DFT results

- TiZrCs$_{4}$As$_{4}$ in I222, no. 23: DFT-r2SCAN calculated energy gap 0.7 eV
- Zr$_{2}$Hf$_{2}$AcRa$_{3}$O$_{12}$ in Pn$\bar{3}$m, no. 224: DFT-r2SCAN incompressibility 166 GPa
- Hg5Cd31Te28Se8 in P-4m2: DFT-HSE06 calculated minimum direct band gap 1.05 eV
- Sc$_{2}$CdS$_{4}$ thiospinel, (311) facet: r²SCAN+rVV10 γ$_{surf}$ 0.9 J m⁻²
- CaSnAs2 in I-42d: DFT-r2SCAN net magnetic moment μ 0.0 μB per atom
- K15Sc7Ir8O30 in Cm: DFT-HSE06 net magnetic moment μ 0.0 μB per atom
- Pb2Pa2O7 in Fd-3m: DFT-HSE06 calculated energy gap 2.7 eV
- Ba2IrTaO6 in Fm-3m, (210) surface: DFT-PBEsol vacuum work function 3.1 eV
- VAl$_{19}$Te$_{10}$S$_{20}$ in P1, no. 1, (031) facet: r²SCAN+rVV10 (remark: may be polar) γ$_{surf}$ 0.8 J m⁻²
- Ir$_{2}$FeW in Cmcm, no. 63: DFT-r2SCAN largest atomic magnetic moment 2.50 Bohr magnetons, saturation magnetic polarisation J$_{s}$ 0.00 T, magnitude of the spin polarization at the Fermi level 0.00 %, energy of the lowest non-ferromagnetic order relative to the ferromagnetic state -128 meV per magnetic atom
- Sc$_{4}$Cu$_{3}$O$_{8}$ in R$\bar{3}$m, no. 166: DFT-r2SCAN density 4.07 g/cm^3, formation energy ΔE$_{cp}$ relative to the most competing phases 132 meV atom⁻¹, cohesive energy of the solid 6.01 eV per atom, DOS at E$_{F}$ 0.20 per eV per atom
- Ta$_{2}$CaO$_{6}$ in P$\bar{3}$1m, no. 162, He$_{\mathrm{i}}$ defect: DFT-r2SCAN (remark: in a cell of 18 atoms) interstitial helium binding energy -0.50 eV, ΔV$_{rel}$(He_i) 13.5 Å^3
- LiAgGa2O4 in P63/mmc: DFT-r2SCAN atomic volume 10 A^3/atom
- Mg$_{3}$AsN in Imma, no. 74: r²SCAN, with the LDA for the positron defect-free positron lifetime τ$_{bulk}$ 166 ps
- Pd3Pb in Pm-3m: DFT-r2SCAN shear elastic modulus 50 GPa, elastic modulus (E) 134 GPa
- Ca3Ga2Ge4O14 in P321: DFT-r2SCAN donor level depth E$_{C}$ − E$_{D}$ (hydrogenic model) 27.0 meV, hydrogenic donor radius 15.2 Å, ε$_{static}$ (point-charge screening) 17.9
- Al$_{2}$YLaO$_{6}$ in P2$_{1}$/m, no. 11: DFT-HSE06 calculated minimum direct band gap 6.10 eV
- IrSnZnMgSbO$_{8}$ in P2$_{1}$2$_{1}$2$_{1}$, no. 19, (120) facet: DFT-r2SCAN valence band maximum below the vacuum level 5.4 eV
- Rh$_{8}$LiNa$_{15}$F$_{48}$ in P3, no. 143: DFT-HSE06 calculated energy gap 2.0 eV
- TaBe$_{3}$N$_{3}$ in P6$_{3}$/mmc, no. 194, neutral V$_{\mathrm{N}}$ defect, N-rich conditions: DFT-r2SCAN defect formation enthalpy ΔH$_{f}$ 3.1 eV
- SbPS$_{4}$ in P$\bar{1}$, no. 2: r²SCAN+rVV10 formation energy from the elements -0.3 eV per atom
- GaMg$_{2}$NaTe$_{4}$ in Pmn2$_{1}$, no. 31: the study of doping limits (r²SCAN+rVV10, against HSE06's band edges) p-type pinning energy relative to the VBM 0.90 eV, depth of the n-type pinning level below the bottom of the conduction band 1.05 eV, min(n-type doping limit below CBM, p-type doping limit above VBM) 0.90 eV
- TaFeOsAl in F-43m, neutral Fe vacancy: DFT-r2SCAN change in net spin moment caused by a single vacancy 0.00 Bohr magnetons
- ThCa$_{3}$N$_{3}$ in Pm$\bar{3}$m, no. 221: r²SCAN+rVV10 shear elastic modulus 71 GPa, elastic modulus (E) 176 GPa
- Ti$_{4}$AlGe$_{2}$AsO$_{16}$ in Pmma, no. 51: r²SCAN+rVV10 atomic volume 10 A^3/atom
- mcbirneyite (V$_{2}$Cu$_{3}$O$_{8}$): r²SCAN+U+rVV10 largest atomic magnetic moment 0.72 Bohr magnetons, saturation magnetic polarisation J$_{s}$ 0.00 T, energy of the lowest non-ferromagnetic order relative to the ferromagnetic state -5 meV per magnetic atom
- RuHfTe in F$\bar{4}$3m, no. 216: r²SCAN+rVV10 shear elastic modulus 68 GPa, elastic modulus (E) 180 GPa
- Au$_{2}$Ti$_{4}$SiC$_{2}$ in P6$_{3}$/mmc, no. 194: DFT-PBEsol net magnetic moment μ 0.0 μB per atom
- YPd5Hg2 in I4/mmm: DFT (LDA) formation energy from the elements -0.5 eV per atom
- Mg6Cd6Sn12BiP23 in P1, (1-20) surface: DFT-r2SCAN γ$_{surf}$ 0.7 J m⁻²
- CuLiTe in F$\bar{4}$3m, no. 216: r²SCAN+rVV10 density 5.57 g/cm^3, formation energy ΔE$_{cp}$ relative to the most competing phases 84 meV atom⁻¹, cohesive energy of the solid 3.29 eV per atom
- FeIrB$_{2}$O$_{6}$ in R$\bar{3}$, no. 148: r²SCAN+U shear elastic modulus 102 GPa, elastic modulus (E) 265 GPa